DFT results

ZnEt2 adsorbed on bare monoclinic WO3(001), coverage 0.92 per nm², intact
functional: r²SCAN+rVV10
remark: the gap nearly closes, so it's sensitive to the cell and method; at best metastable, as a reacted form is lower in r2SCAN+rVV10
deformation energy of the surface: 0.12 eV
deformation energy of the adsorbate: 0.08 eV
interaction energy of the deformed adsorbate and surface: -1.26 eV
nonlocal dispersion term of the adsorption energy: -0.51 eV